First-principles data

At the rev-vdW-DF2//r2SCAN+rVV10 level, the reaction Cl* + H* → HCl(g) (recombinative desorption) at two top atoms that face each other across a trough (Ge-Cl and Ge-H) on H/Si(110) surface, H-covered everywhere but the reaction site (1.25 nm² cell) (remark: not checked against measurements) shows an energy change of reaction, final state = separated products of 2.29 eV.